Relaxed structures from a DFT study of Co substituting for Al at the coincidence interface of NiAl(110) with O-terminated α-quartz SiO2(0001)

They can include metastable forms and reference structures, such as a clean host or a free molecule. Learned potentials proposed many of the starting structures, and made any amorphous part.

A periodic cell (Al91CoNi92O96Si40, net moment 3 μB), relaxed in r2SCAN with the first 54 atoms held:
320
Lattice="8.5906 0 0 0 20.2483 0 -0.2055 -1.1179 22.9978" pbc="T T T"
Al 0.323 1.729 0.011
Al 5.979 9.548 0.025
Al 0.394 13.598 -0.001
Ni 4.376 11.595 0.145
Ni 4.623 15.631 0.084
Ni 7.573 15.771 0.084
Al 6.074 5.73 0.183
Ni 1.766 19.882 0.2
Ni 4.412 19.917 0.238
Ni 7.407 20.069 0.189
Ni 7.306 3.6 0.286
Ni 2.131 4.267 0.263
Ni 1.568 7.398 0.301
Ni 7.726 11.599 0.334
Ni 4.506 3.777 0.377
Ni 7.671 7.635 0.387
Ni 3.167 9.546 0.438
Ni 1.755 11.624 0.533
O 2.204 10.683 20.132
Si 1.721 12.199 20.113
Si 6.151 -0.818 20.418
Si 1.805 7.101 20.401
Si 5.924 9.851 20.381
Si 6.051 14.707 20.443
Si 1.688 17.089 20.406
Si 5.831 4.633 20.533
Si 1.35 2.234 20.606
O 5.475 0.411 21.19
O 1.165 8.38 21.202
O 6.087 8.532 21.294
O 2.344 15.921 21.348
O 1.01 3.581 21.419
O 5.422 11.062 21.354
O 6.557 13.489 21.383
O 5.229 15.69 21.448
O 6.41 18.176 21.432
O 2.326 6.003 21.451
Al 2.36 9.73 21.535
O 0.728 17.831 21.503
O 6.87 3.853 21.569
O 1.46 12.817 21.64
O 1.416 0.973 21.668
O 4.889 5.296 21.715
Al -0.101 4.444 22.546
Al 3.287 5 22.596
Al 5.874 12.322 22.563
Al 5.809 16.915 22.613
Al 5.644 0.659 22.918
Al 0.334 8.46 22.94
Al 3.006 16.685 22.894
Al 0.069 16.781 22.876
Al 2.833 0.674 22.972
Al 2.891 12.56 22.989
Ni 1.487 14.754 22.977
Ni 4.699 13.732 1.825
Ni 4.662 17.79 1.837
Ni 7.374 17.813 1.769
Ni 7.427 13.738 1.919
Al 3.175 15.746 1.941
Ni 1.737 17.769 1.905
Ni 7.424 1.65 2.008
Al 0.365 3.656 2.033
Al 0.328 15.737 1.969
Al 6.059 15.761 1.977
Al 0.269 19.822 2.047
Ni 1.721 1.559 2.064
Ni 4.567 1.608 2.074
Ni 4.499 5.673 2.07
Ni 7.557 5.652 2.068
Al 6.011 7.649 2.089
Al 3.2 7.735 2.06
Ni 7.483 9.663 2.059
Al 6.048 11.71 2.067
Ni 1.757 13.707 2.096
Al 3.125 19.814 2.123
Al 6.003 19.863 2.062
Al 6.001 3.661 2.203
Ni 1.77 5.702 2.187
Ni 4.723 9.708 2.192
Al 3.271 11.688 2.249
Al 3.118 3.594 2.252
Al 0.373 7.699 2.27
Ni 1.694 9.722 2.317
Al 0.284 11.717 2.319
Al 0.269 17.77 3.919
Al 3.189 17.774 3.941
Al 6.034 13.75 4.046
Ni 1.753 15.751 3.955
Ni 4.623 15.774 3.98
Ni 7.457 15.752 4.003
Al 6.04 17.791 3.963
Al 0.283 1.595 4.092
Al 3.141 1.583 4.136
Al 6.036 1.597 4.11
Ni 7.496 3.619 4.107
Al 0.318 5.646 4.148
Al 6.035 5.637 4.112
Ni 7.447 7.649 4.116
Ni 4.612 7.652 4.089
Al 3.222 13.748 4.075
Al 0.299 13.751 4.11
Ni 1.688 19.809 4.076
Ni 4.601 19.808 4.066
Ni 7.46 19.814 4.069
Ni 1.685 3.617 4.179
Ni 4.593 3.611 4.17
Al 3.169 5.646 4.174
Ni 1.798 7.684 4.181
Al 0.287 9.7 4.222
Al 3.22 9.695 4.204
Al 6.069 9.688 4.163
Ni 1.78 11.716 4.236
Ni 4.667 11.715 4.214
Ni 7.422 11.744 4.218
Ni 1.724 17.798 5.886
Al 0.358 15.751 6.042
Al 3.142 15.762 6.033
Al 6.036 15.764 6.048
Ni 4.574 17.802 6.001
Ni 7.492 17.763 5.983
Ni 4.606 1.614 6.139
Ni 7.487 5.654 6.145
Al 6.035 7.655 6.141
Ni 1.776 13.72 6.142
Al 0.295 19.813 6.114
Al 3.137 19.828 6.082
Al 6.035 19.813 6.081
Ni 1.682 1.59 6.181
Ni 7.484 1.584 6.175
Al 0.302 3.631 6.212
Al 3.124 3.617 6.169
Al 6.073 3.606 6.176
Ni 4.622 5.609 6.167
Ni 1.716 5.674 6.184
Al 0.307 7.686 6.181
Al 3.213 7.667 6.174
Ni 1.755 9.714 6.219
Ni 4.645 9.689 6.226
Ni 7.458 9.699 6.187
Al 0.304 11.726 6.236
Al 3.213 11.719 6.218
Al 6.053 11.745 6.242
Ni 4.614 13.752 6.151
Ni 7.467 13.753 6.173
Ni 4.489 15.798 8.03
Ni 7.596 15.766 8.027
Al 0.358 17.779 7.957
Al 3.084 17.803 7.958
Al 6.036 17.765 7.965
Al 6.04 1.534 8.149
Al 3.152 1.587 8.107
Ni 4.548 3.602 8.137
Al 3.153 5.636 8.145
Al 6.097 5.626 8.122
Ni 1.803 7.69 8.148
Ni 4.552 19.791 8.057
Ni 7.47 19.797 8.134
Al 0.286 1.581 8.237
Al 0.282 5.695 8.224
Ni 4.624 7.654 8.194
Ni 7.426 7.696 8.162
Al 0.297 9.702 8.195
Al 3.2 9.687 8.194
Al 6.078 9.711 8.188
Al 0.375 13.737 8.151
Al 3.221 13.728 8.198
Al 5.966 13.839 8.235
Ni 1.724 19.841 8.225
Ni 1.719 3.631 8.307
Ni 7.547 3.608 8.264
Ni 1.802 11.726 8.263
Ni 4.639 11.708 8.27
Ni 7.415 11.788 8.328
Ni 1.786 15.713 8.286
Ni 6.078 15.841 9.846
Ni 4.553 17.759 9.763
Ni 7.476 17.83 9.795
Ni 7.501 13.812 9.943
Ni 4.564 1.579 9.996
Ni 1.761 5.656 10.032
Ni 4.658 5.674 9.955
Ni 4.681 9.648 10.03
Ni 1.683 17.813 9.956
Ni 1.835 1.587 10.056
Ni 7.373 1.641 10.133
Al 5.97 3.599 10.081
Ni 7.413 5.593 10.145
Ni 0.328 7.634 10.062
Ni 7.476 9.601 10.095
Ni 1.722 9.7 10.052
Ni 1.799 13.654 10.108
Co 6.058 7.649 10.204
Ni 5.925 19.73 10.173
Al 0.129 -0.384 10.344
Al 3.258 11.614 10.347
Al 0.308 11.758 10.317
Al 0.247 15.865 10.317
Al 3.298 -0.501 10.437
Al 3.179 7.664 10.425
Al 3.296 15.817 10.351
Al 3.248 3.667 10.492
Al 6.043 11.777 10.539
Al 0.385 3.58 10.606
O 4.572 12.35 11.621
O 3.158 14.542 11.647
O 7.624 11.252 11.67
Al 6.005 17.512 11.661
O 0.197 15.345 12.023
Al 5.542 0.894 12.091
Al 0.944 8.011 12.21
Al 1.364 18.367 12.179
O 0.316 -0.425 12.313
O 3.613 4.143 12.263
O 0.638 4.181 12.308
Al 5.274 5.397 12.271
O 7.081 5.617 12.28
O 2.771 7.947 12.288
O 2.914 19.209 12.54
Si 3.947 13.514 12.646
O 7.11 1.447 12.656
O 4.612 17.173 12.689
O 7.231 17.381 12.895
O 0.471 9.413 13.089
O 4.45 1.725 13.153
Si 8.348 5.192 13.169
O 4.989 6.841 13.159
Si 8.152 10.713 13.162
Si 8.21 16.185 13.238
Si 8.281 0.655 13.387
Si 4.025 18.434 13.438
Si 4.005 3.184 13.515
Si 3.831 7.828 13.539
O 5.131 14.279 13.471
O 0.636 6.606 13.686
O 2.959 12.718 13.694
O 0.991 17.239 13.681
O 5.241 19.518 13.73
O 0.407 11.955 13.789
O 0.802 1.688 13.934
O 5.295 4.188 13.933
O 4.424 9.27 13.98
O 6.816 10.397 13.991
O 7.563 15.185 14.346
O 7.79 4.604 14.59
O 7.658 -0.17 14.657
O 2.93 3.094 14.714
Si 1.756 12.181 14.669
O 2.989 7.192 14.768
Si 6.086 14.597 14.76
O 3.297 17.937 14.803
Si 5.712 9.656 14.883
Si 6.161 -0.585 15.096
Si 1.82 17.389 15.135
Si 1.733 2.1 15.182
Si 6.315 4.407 15.217
Si 1.459 6.942 15.158
O 2.026 10.775 15.452
O 6.243 13.196 15.544
O 6.292 8.314 15.59
O 1.726 15.914 15.692
O 2.225 0.701 15.823
O 0.942 8.313 15.841
O 1.499 13.304 15.805
O 5.44 15.695 15.768
O 6.13 18.261 15.856
O 5.468 0.565 15.98
O 5.838 5.709 16.027
O 5.286 10.724 16.006
O 6.223 3.091 16.116
O 1.403 5.655 16.11
O 1.15 18.487 16.091
O 0.973 2.979 16.311
Si 1.545 9.671 16.551
Si 5.73 12.132 16.65
Si 6.056 7.168 16.702
Si 1.571 14.647 16.681
Si 5.754 16.958 16.737
Si 1.711 -0.431 16.856
Si 5.677 1.824 16.958
Si 1.237 4.369 17.092
O 2.834 9.268 17.433
O 4.399 12.646 17.393
O 0.364 10.259 17.488
O 0.203 14.777 17.533
O 4.256 2.206 17.63
O 7.388 7.066 17.623
O 4.76 7.5 17.595
O 2.878 14.723 17.62
O 4.406 17.212 17.606
O 0.467 0.127 17.694
O 6.932 11.937 17.69
O 7.056 16.721 17.668
O 2.986 -0.811 17.753
O -0.115 4.64 17.947
O 2.577 4.223 18.022
O 6.76 1.439 18.068
Si 3.862 8.548 18.442
Si 3.844 13.729 18.443
Si 8.054 11.137 18.514
Si 8.145 15.89 18.521
Si 3.873 18.388 18.596
Si 3.602 3.174 18.744
Si 7.952 5.988 18.685
Si 8.041 0.763 18.761
O 0.807 16.747 19.087
O 4.817 9.604 19.2
O 0.372 12.281 19.233
O 5.107 14.418 19.159
O 5.211 19.064 19.155
O 0.65 6.566 19.432
O 0.181 1.962 19.546
O 4.847 3.885 19.507
O 3.046 7.691 19.552
O 7.331 10.212 19.627
O 2.928 13.099 19.587
O 6.741 5.65 19.696
O 7.59 -0.397 19.781
O 2.767 2.322 19.831
O 7.417 15.312 19.829
O 2.962 17.906 19.833

A periodic cell (Al91CoNi92O96Si40, net moment 2.1 μB), relaxed in r2SCAN with the first 54 atoms held:
320
Lattice="8.5906 0 0 0 20.2483 0 -0.2055 -1.1179 22.9978" pbc="T T T"
Al 0.323 1.729 0.011
Al 5.979 9.548 0.025
Al 0.394 13.598 -0.001
Ni 4.376 11.595 0.145
Ni 4.623 15.631 0.084
Ni 7.573 15.771 0.084
Al 6.074 5.73 0.183
Ni 1.766 19.882 0.2
Ni 4.412 19.917 0.238
Ni 7.407 20.069 0.189
Ni 7.306 3.6 0.286
Ni 2.131 4.267 0.263
Ni 1.568 7.398 0.301
Ni 7.726 11.599 0.334
Ni 4.506 3.777 0.377
Ni 7.671 7.635 0.387
Ni 3.167 9.546 0.438
Ni 1.755 11.624 0.533
O 2.204 10.683 20.132
Si 1.721 12.199 20.113
Si 6.151 -0.818 20.418
Si 1.805 7.101 20.401
Si 5.924 9.851 20.381
Si 6.051 14.707 20.443
Si 1.688 17.089 20.406
Si 5.831 4.633 20.533
Si 1.35 2.234 20.606
O 5.475 0.411 21.19
O 1.165 8.38 21.202
O 6.087 8.532 21.294
O 2.344 15.921 21.348
O 1.01 3.581 21.419
O 5.422 11.062 21.354
O 6.557 13.489 21.383
O 5.229 15.69 21.448
O 6.41 18.176 21.432
O 2.326 6.003 21.451
Al 2.36 9.73 21.535
O 0.728 17.831 21.503
O 6.87 3.853 21.569
O 1.46 12.817 21.64
O 1.416 0.973 21.668
O 4.889 5.296 21.715
Al -0.101 4.444 22.546
Al 3.287 5 22.596
Al 5.874 12.322 22.563
Al 5.809 16.915 22.613
Al 5.644 0.659 22.918
Al 0.334 8.46 22.94
Al 3.006 16.685 22.894
Al 0.069 16.781 22.876
Al 2.833 0.674 22.972
Al 2.891 12.56 22.989
Ni 1.487 14.754 22.977
Ni 4.694 13.723 1.823
Ni 4.657 17.78 1.838
Ni 7.369 17.803 1.771
Ni 7.421 13.728 1.916
Al 3.171 15.735 1.941
Ni 1.733 17.761 1.903
Ni 7.417 1.642 2.006
Al 0.356 3.645 2.039
Al 0.324 15.725 1.967
Al 6.053 15.749 1.977
Al 0.263 19.811 2.047
Ni 1.714 1.547 2.067
Ni 4.561 1.601 2.076
Ni 7.547 5.643 2.069
Ni 4.486 5.667 2.063
Al 6.003 7.641 2.09
Al 3.189 7.728 2.062
Ni 7.474 9.656 2.068
Al 6.041 11.699 2.072
Ni 1.753 13.698 2.098
Al 3.121 19.803 2.125
Al 5.998 19.853 2.063
Al 5.994 3.65 2.204
Ni 1.756 5.692 2.184
Ni 4.715 9.698 2.2
Al 3.107 3.582 2.253
Al 0.362 7.687 2.271
Ni 1.682 9.708 2.317
Al 0.281 11.704 2.322
Al 3.262 11.673 2.255
Al 0.259 17.751 3.916
Al 3.179 17.754 3.94
Al 6.023 13.723 4.045
Ni 1.743 15.73 3.953
Ni 4.612 15.747 3.983
Ni 7.449 15.73 4
Al 6.028 17.768 3.963
Al 0.268 1.573 4.097
Al 3.127 1.562 4.141
Al 6.025 1.575 4.11
Ni 7.48 3.599 4.115
Al 0.302 5.624 4.147
Al 6.019 5.617 4.107
Ni 4.597 7.634 4.089
Ni 7.432 7.629 4.119
Al 0.291 13.728 4.112
Al 3.206 13.723 4.082
Ni 1.674 19.788 4.075
Ni 4.592 19.79 4.07
Ni 7.448 19.79 4.069
Ni 1.67 3.593 4.188
Ni 4.578 3.59 4.174
Al 3.15 5.623 4.168
Ni 1.779 7.661 4.181
Al 0.28 9.677 4.234
Al 3.194 9.672 4.212
Al 6.058 9.666 4.173
Ni 4.649 11.686 4.23
Ni 7.418 11.72 4.227
Ni 1.762 11.693 4.255
Ni 1.708 17.765 5.879
Al 0.347 15.715 6.043
Al 3.125 15.725 6.032
Al 6.024 15.728 6.046
Ni 7.479 17.727 5.982
Ni 4.56 17.765 6.002
Ni 4.593 1.565 6.142
Ni 7.462 5.615 6.138
Al 6.014 7.619 6.149
Ni 4.601 13.719 6.144
Al 0.28 19.779 6.114
Al 3.118 19.792 6.079
Al 6.022 19.775 6.082
Ni 7.458 1.546 6.179
Ni 1.661 1.56 6.193
Al 0.276 3.595 6.228
Al 3.109 3.578 6.181
Al 6.048 3.565 6.18
Ni 1.692 5.639 6.179
Ni 4.596 5.571 6.15
Al 0.271 7.647 6.185
Al 3.19 7.634 6.167
Ni 4.617 9.653 6.222
Ni 7.447 9.658 6.201
Al 3.193 11.678 6.237
Ni 1.754 13.678 6.162
Ni 7.456 13.719 6.165
Ni 1.728 9.673 6.26
Al 0.281 11.683 6.264
Al 6.041 11.708 6.252
Ni 4.475 15.748 8.027
Ni 7.578 15.72 8.025
Al 0.343 17.734 7.954
Al 6.018 17.722 7.965
Al 3.067 17.757 7.952
Ni 4.531 19.747 8.049
Al 3.13 1.544 8.114
Al 3.142 5.591 8.128
Al 6.032 5.575 8.106
Ni 1.766 7.651 8.115
Ni 7.451 19.751 8.134
Al 0.249 1.547 8.241
Al 6.026 1.494 8.174
Ni 4.543 3.545 8.164
Al 0.254 5.655 8.216
Ni 4.591 7.619 8.168
Ni 7.373 7.616 8.194
Al 0.235 9.642 8.242
Al 3.201 9.636 8.231
Al 6.038 9.647 8.172
Al 0.348 13.676 8.168
Al 3.207 13.676 8.202
Al 5.951 13.787 8.237
Ni 1.704 19.798 8.221
Ni 1.696 3.589 8.325
Ni 7.49 3.573 8.297
Ni 1.789 11.669 8.292
Ni 4.625 11.657 8.274
Ni 1.768 15.658 8.28
Ni 7.356 11.712 8.391
Ni 6.065 15.799 9.846
Ni 4.532 17.711 9.762
Ni 7.458 17.787 9.792
Ni 4.615 5.804 9.944
Ni 7.482 13.771 9.944
Ni 1.674 17.76 9.946
Ni 4.54 1.54 9.999
Ni 1.761 5.61 9.998
Ni 1.785 1.534 10.05
Ni 7.331 5.62 10.083
Ni 0.356 7.621 10.061
Ni 7.305 9.385 10.137
Ni 4.747 9.5 10.083
Ni 1.686 9.698 10.06
Ni 1.79 13.589 10.114
Ni 7.355 1.601 10.172
Al 5.934 3.601 10.171
Ni 5.896 19.685 10.166
Al 0.119 -0.438 10.324
Al 0.268 11.683 10.34
Al 0.233 15.816 10.312
Al 3.28 15.767 10.336
Al 3.042 7.665 10.383
Al 3.277 11.536 10.355
Al 3.287 19.706 10.437
Al 3.211 3.624 10.465
Al 0.304 3.58 10.55
Al 6.049 11.596 10.63
Al 6.149 7.495 11.214
O 4.567 12.29 11.634
O 3.162 14.493 11.633
Al 5.988 17.466 11.659
O 7.621 11.414 11.762
O 0.202 15.311 12.024
Al 5.488 0.864 12.104
Co 5.351 5.119 12.074
O 7.322 6.244 12.121
O 3.377 3.997 12.216
O 0.453 4.269 12.211
Al 0.945 8.177 12.206
Al 1.363 18.326 12.164
O 0.323 -0.461 12.29
O 2.754 8.059 12.268
O 7.115 1.394 12.536
O 2.912 19.183 12.511
Si 3.954 13.479 12.641
O 5.144 7.171 12.723
O 4.612 17.151 12.717
O 7.232 17.351 12.878
Si 8.344 5.415 13.066
O 4.482 1.74 13.199
O 0.428 9.506 13.156
Si 8.12 10.815 13.23
Si 8.21 16.158 13.233
Si 8.272 0.636 13.332
Si 3.902 7.894 13.418
Si 4.018 18.426 13.432
Si 3.928 3.185 13.488
O 5.141 14.254 13.457
O 0.77 6.668 13.652
O 2.959 12.715 13.702
O 0.988 17.219 13.678
O 5.225 19.526 13.711
O 0.764 1.692 13.891
O 0.383 12.026 13.894
O 5.149 4.234 13.956
O 4.385 9.312 14.033
O 6.766 10.469 14.021
O 7.564 15.168 14.348
O 7.647 4.806 14.411
O 7.64 -0.164 14.61
O 3.2 7.025 14.605
O 2.88 3.073 14.711
Si 1.773 12.208 14.71
Si 6.08 14.592 14.755
O 3.278 17.963 14.801
Si 5.689 9.691 14.916
Si 6.149 -0.566 15.078
Si 6.244 4.471 15.148
Si 1.659 6.899 15.081
Si 1.809 17.394 15.135
Si 1.681 2.092 15.158
O 2.059 10.796 15.465
O 6.291 8.33 15.571
O 6.224 13.201 15.557
O 5.437 15.71 15.746
O 1.739 15.922 15.703
O 2.176 0.694 15.799
O 1.18 8.275 15.782
O 6.117 18.283 15.845
O 1.561 13.318 15.86
O 5.486 0.605 15.953
O 6.277 3.138 16.047
O 1.504 5.617 16.03
O 5.799 5.739 16.03
O 5.265 10.726 16.063
O 1.126 18.482 16.092
O 0.918 2.982 16.281
Si 1.592 9.672 16.542
Si 6.046 7.193 16.697
Si 5.722 12.145 16.674
Si 1.585 14.673 16.712
Si 5.749 16.971 16.721
Si 1.695 -0.433 16.85
Si 5.712 1.883 16.907
Si 1.252 4.37 17.045
O 0.343 10.207 17.438
O 4.392 12.67 17.408
O 2.848 9.338 17.485
O 0.201 14.792 17.537
O 4.293 2.254 17.594
O 7.374 7.101 17.625
O 4.746 7.534 17.58
O 4.404 17.223 17.592
O 2.981 -0.807 17.736
O 0.464 0.129 17.701
O 6.942 11.936 17.689
O 2.879 14.767 17.667
O 7.05 16.73 17.656
O -0.1 4.696 17.878
O 6.783 1.484 18.028
O 2.568 4.206 18.002
Si 3.862 8.566 18.458
Si 8.064 11.107 18.489
Si 3.838 13.748 18.461
Si 8.136 15.905 18.52
Si 3.869 18.395 18.587
Si 3.604 3.173 18.73
Si 7.953 6.006 18.666
Si 8.033 0.784 18.751
O 0.797 16.76 19.09
O 4.817 9.615 19.212
O 0.392 12.253 19.199
O 5.111 14.426 19.161
O 5.204 19.065 19.158
O 0.645 6.573 19.432
O 4.831 3.889 19.518
O 0.173 1.972 19.552
O 3.048 7.689 19.553
O 7.333 10.201 19.614
O 2.929 13.106 19.602
O 6.748 5.629 19.673
O 7.575 -0.379 19.765
O 2.761 2.312 19.808
O 7.413 15.321 19.828
O 2.957 17.906 19.822

A periodic cell (Al91CoNi92O96Si40, net moment 2.8 μB), relaxed in r2SCAN with the first 54 atoms held:
320
Lattice="8.5906 0 0 0 20.2483 0 -0.2055 -1.1179 22.9978" pbc="T T T"
Al 0.323 1.729 0.011
Al 5.979 9.548 0.025
Al 0.394 13.598 -0.001
Ni 4.376 11.595 0.145
Ni 4.623 15.631 0.084
Ni 7.573 15.771 0.084
Al 6.074 5.73 0.183
Ni 1.766 19.882 0.2
Ni 4.412 19.917 0.238
Ni 7.407 20.069 0.189
Ni 7.306 3.6 0.286
Ni 2.131 4.267 0.263
Ni 1.568 7.398 0.301
Ni 7.726 11.599 0.334
Ni 4.506 3.777 0.377
Ni 7.671 7.635 0.387
Ni 3.167 9.546 0.438
Ni 1.755 11.624 0.533
O 2.204 10.683 20.132
Si 1.721 12.199 20.113
Si 6.151 -0.818 20.418
Si 1.805 7.101 20.401
Si 5.924 9.851 20.381
Si 6.051 14.707 20.443
Si 1.688 17.089 20.406
Si 5.831 4.633 20.533
Si 1.35 2.234 20.606
O 5.475 0.411 21.19
O 1.165 8.38 21.202
O 6.087 8.532 21.294
O 2.344 15.921 21.348
O 1.01 3.581 21.419
O 5.422 11.062 21.354
O 6.557 13.489 21.383
O 5.229 15.69 21.448
O 6.41 18.176 21.432
O 2.326 6.003 21.451
Al 2.36 9.73 21.535
O 0.728 17.831 21.503
O 6.87 3.853 21.569
O 1.46 12.817 21.64
O 1.416 0.973 21.668
O 4.889 5.296 21.715
Al -0.101 4.444 22.546
Al 3.287 5 22.596
Al 5.874 12.322 22.563
Al 5.809 16.915 22.613
Al 5.644 0.659 22.918
Al 0.334 8.46 22.94
Al 3.006 16.685 22.894
Al 0.069 16.781 22.876
Al 2.833 0.674 22.972
Al 2.891 12.56 22.989
Ni 1.487 14.754 22.977
Ni 4.699 13.739 1.823
Ni 4.659 17.796 1.835
Ni 7.373 17.817 1.771
Ni 7.424 13.744 1.92
Al 3.175 15.751 1.946
Ni 1.736 17.774 1.904
Ni 7.419 1.658 1.998
Al 0.362 3.664 2.03
Al 0.326 15.742 1.972
Al 6.055 15.767 1.981
Al 0.268 19.828 2.038
Ni 1.721 1.567 2.056
Ni 4.563 1.618 2.064
Ni 4.493 5.68 2.067
Ni 7.553 5.661 2.069
Al 3.195 7.743 2.059
Al 6.005 7.657 2.084
Ni 7.479 9.671 2.055
Al 6.046 11.719 2.069
Ni 1.756 13.715 2.099
Al 3.122 19.821 2.116
Al 6 19.87 2.053
Al 5.999 3.673 2.201
Ni 1.763 5.709 2.185
Ni 4.719 9.718 2.188
Al 3.113 3.605 2.251
Al 0.371 7.711 2.267
Ni 1.69 9.733 2.313
Al 0.281 11.73 2.319
Al 3.268 11.702 2.251
Al 0.268 17.783 3.918
Al 3.179 17.787 3.942
Ni 1.749 15.762 3.963
Ni 4.617 15.793 3.993
Ni 7.452 15.771 4.008
Al 6.035 17.805 3.962
Ni 4.596 19.822 4.046
Ni 7.455 19.828 4.044
Al 0.277 1.612 4.072
Al 3.138 1.601 4.123
Al 6.03 1.615 4.091
Ni 7.493 3.637 4.106
Al 0.313 5.663 4.147
Al 6.031 5.655 4.11
Ni 4.606 7.668 4.084
Ni 7.439 7.665 4.107
Al 0.292 13.768 4.115
Al 3.219 13.764 4.085
Al 6.028 13.767 4.052
Ni 1.682 19.826 4.06
Ni 1.678 3.632 4.181
Ni 4.586 3.632 4.167
Al 3.16 5.663 4.17
Ni 1.794 7.7 4.171
Al 0.284 9.72 4.216
Al 3.211 9.714 4.2
Al 6.064 9.706 4.16
Ni 1.772 11.735 4.238
Ni 4.662 11.729 4.219
Ni 7.419 11.763 4.222
Ni 1.715 17.825 5.894
Al 3.135 15.787 6.047
Ni 4.562 17.829 5.997
Ni 7.491 17.783 5.985
Al 6.037 19.839 6.047
Ni 4.608 1.645 6.118
Ni 7.475 1.619 6.144
Al 6.028 7.682 6.133
Al 0.355 15.776 6.054
Al 6.025 15.788 6.055
Al 0.281 19.836 6.081
Al 3.129 19.855 6.055
Ni 1.668 1.617 6.151
Al 3.118 3.646 6.171
Al 6.066 3.641 6.163
Al 0.296 3.662 6.219
Ni 4.61 5.638 6.164
Ni 1.706 5.697 6.184
Ni 7.485 5.679 6.151
Al 0.305 7.712 6.16
Al 3.192 7.697 6.156
Ni 1.741 9.747 6.217
Ni 4.632 9.718 6.221
Ni 7.458 9.724 6.178
Al 3.204 11.749 6.221
Al 0.292 11.757 6.246
Al 6.049 11.773 6.248
Ni 1.765 13.745 6.152
Ni 4.609 13.778 6.166
Ni 7.459 13.783 6.183
Al 6.024 17.802 7.949
Ni 7.583 15.803 8.035
Al 0.348 17.814 7.974
Al 3.076 17.847 7.961
Ni 4.569 19.834 7.996
Al 3.134 1.618 8.068
Al 6.039 1.587 8.121
Ni 4.55 3.646 8.125
Al 3.144 5.683 8.138
Al 6.079 5.662 8.122
Ni 1.777 7.728 8.136
Ni 4.6 7.7 8.149
Ni 7.435 7.724 8.125
Ni 4.475 15.835 8.052
Ni 7.465 19.835 8.095
Ni 1.683 -0.37 8.16
Al 0.275 1.627 8.198
Al 0.275 5.727 8.239
Al 0.282 9.738 8.2
Al 3.185 9.721 8.193
Al 6.067 9.741 8.174
Al 0.365 13.777 8.17
Al 3.21 13.768 8.21
Ni 1.721 3.67 8.327
Ni 7.524 3.661 8.264
Ni 4.626 11.745 8.27
Ni 1.792 11.768 8.268
Al 5.96 13.875 8.258
Ni 1.785 15.759 8.319
Ni 7.395 11.823 8.36
Ni 4.565 17.824 9.757
Ni 7.428 17.891 9.794
Ni 4.556 1.646 9.936
Ni 4.645 5.766 9.947
Ni 6.063 15.891 9.853
Ni 1.802 1.634 10.023
Ni 1.772 5.684 10.034
Ni 4.67 9.686 10.025
Ni 7.495 13.859 9.97
Ni 1.686 17.9 9.981
Ni 5.925 -0.434 10.148
Ni 7.376 1.708 10.069
Co 5.942 3.659 10.094
Ni 0.305 7.658 10.06
Ni 7.448 9.645 10.099
Ni 1.711 9.735 10.053
Ni 1.8 13.696 10.129
Al 3.276 -0.408 10.179
Ni 7.371 5.623 10.153
Al 6.081 7.704 10.227
Al 0.304 11.791 10.33
Al 0.233 15.959 10.293
Al 0.08 -0.332 10.367
Al 3.135 7.713 10.413
Al 3.244 11.65 10.352
Al 3.289 15.898 10.406
Al 3.3 3.717 10.483
Al 0.347 3.621 10.605
Al 6.033 11.78 10.566
O 4.553 12.384 11.623
O 7.627 11.301 11.69
O 3.129 14.574 11.656
Al 5.982 17.628 11.69
Al 5.572 1.038 11.996
O 0.106 15.345 11.957
Al 5.297 5.332 12.244
Al 0.939 8.016 12.213
Al 1.349 18.421 12.237
O 0.231 -0.408 12.299
O 3.626 4.137 12.261
O 0.66 4.188 12.303
O 7.097 5.608 12.286
O 2.764 7.945 12.288
O 4.493 17.221 12.546
O 7.083 1.508 12.734
Si 3.92 13.539 12.653
O 7.146 17.336 12.946
O 2.735 19.187 12.949
O 4.419 1.696 13.113
O 4.975 6.788 13.118
O 0.461 9.42 13.085
Si 8.361 5.182 13.176
Si 8.143 10.72 13.171
Si 8.166 16.155 13.224
Si 8.239 0.658 13.418
Si 4.005 3.159 13.507
Si 3.836 7.786 13.525
O 5.096 14.304 13.48
Si 3.95 18.34 13.545
O 0.64 6.601 13.69
O 2.936 12.732 13.696
O 0.945 17.163 13.674
O 0.397 11.951 13.816
O 5.193 19.366 13.843
O 5.311 4.143 13.926
O 0.795 1.653 13.963
O 4.436 9.226 13.969
O 6.804 10.391 13.988
O 7.558 15.111 14.313
O 7.799 4.589 14.591
O 7.626 -0.2 14.666
O 2.929 3.083 14.702
Si 1.752 12.166 14.682
O 3.001 7.157 14.761
Si 6.077 14.573 14.761
Si 5.711 9.629 14.879
O 3.354 17.588 14.872
Si 6.14 -0.628 15.141
Si 1.789 17.305 15.13
Si 1.74 2.087 15.19
Si 6.321 4.383 15.213
Si 1.469 6.926 15.159
O 2.043 10.753 15.442
O 6.204 13.159 15.526
O 6.305 8.29 15.581
O 0.958 8.301 15.836
O 1.495 13.261 15.84
O 5.476 15.68 15.78
O 1.523 15.885 15.772
O 2.263 0.721 15.864
O 5.453 0.561 15.982
O 5.835 5.691 16.013
O 5.275 10.686 16.009
O 6.168 18.266 15.989
O 1.185 18.515 15.991
O 6.232 3.082 16.13
O 1.403 5.646 16.119
O 0.975 2.974 16.311
Si 1.559 9.657 16.548
Si 5.722 12.097 16.647
Si 6.061 7.147 16.694
Si 1.543 14.595 16.727
Si 1.74 -0.456 16.833
Si 5.784 16.918 16.782
Si 5.689 1.806 16.963
Si 1.243 4.357 17.098
O 2.845 9.254 17.431
O 4.405 12.606 17.417
O 0.381 10.246 17.489
O 7.394 7.043 17.612
O 4.772 7.488 17.595
O 2.908 14.708 17.583
O 0.504 0.067 17.713
O 4.278 2.188 17.655
O 6.944 11.911 17.666
O 0.223 14.653 17.658
O 7.104 16.641 17.671
O 4.455 17.133 17.688
O 3.015 19.358 17.704
O 6.795 1.407 18.047
O 2.588 4.21 18.02
O -0.103 4.625 17.964
Si 3.872 8.536 18.442
Si 3.853 13.719 18.436
Si 8.06 11.121 18.508
Si 8.172 15.837 18.558
Si 3.891 18.351 18.605
Si 3.61 3.164 18.75
Si 7.957 5.978 18.686
Si 8.068 0.733 18.753
O 0.829 16.723 19.084
O 4.817 9.598 19.202
O 0.365 12.262 19.244
O 5.122 14.404 19.153
O 5.211 19.069 19.158
O 0.649 6.569 19.433
O 0.199 1.944 19.533
O 4.85 3.886 19.509
O 3.05 7.684 19.553
O 7.329 10.202 19.621
O 2.915 13.114 19.578
O 6.745 5.65 19.7
O 7.596 -0.404 19.791
O 2.775 2.325 19.846
O 2.961 17.918 19.849
O 7.428 15.33 19.884
